PBE+D3(BJ) run on trilithium hexahydroaluminate [R-3, No. 148], uniaxially strained by +3% along [0001] finished: effective mass of electrons = 0.62 m0
DFT (PBEsol) run on InBAl2As4 [Pm, No. 6] (remark: doubtful) finished: effective mass of electrons = 0.26 m0
DFT (PBE) run on SbFeO3 [R3m], +1.5% uniaxial strain along [0001], other dimensions held finished: effective mass of electrons = 3.34 m0
DFT (PBE) run on Na2OsO4 [P-62m, No. 189], under biaxial strain of -2.4% in the (0001) plane (remark: doubtful: the gap is so narrow that the bands may be inverted) finished: effective mass of electrons = 8.55 m0
DFT (PBE) run on TaNbO5 [Pmm2], -3% uniaxial strain along [001] finished: effective mass of electrons = 0.53 m0
DFT (PBE) run on PbWO5 [Pc, No. 7] (remark: doubtful: the gap is so narrow that the bands may be inverted) finished: effective mass of electrons = 0.53 m0
DFT (PBEsol) run on BaCaMg4Sb4 [P2/m, No. 10] finished: effective mass of electrons = 0.29 m0
PBE+D3(BJ) run on CuP2SbSe6 [C2] (remark: doubtful) finished: effective mass of electrons = 0.51 m0